Calculated properties

Calculations on the band of the N-H stretch of weakly hydrogen-bonded NH bonded to Hf and Si (one mode per cell) at the reacting site after the step N-H* + Hf(NMe2)4 → N-Hf(NMe2)3* + HNMe2 on β-Si3N4(10-10) surface terminated with 4.5 NH2 and 4.5 NH per nm² (in-plane cell area of 1.3 nm²) with GGA-PBEsol (remark: the product may have lower forms) yield a mean internuclear distance r of the bonds taking part in the stretch of 1.027 Å.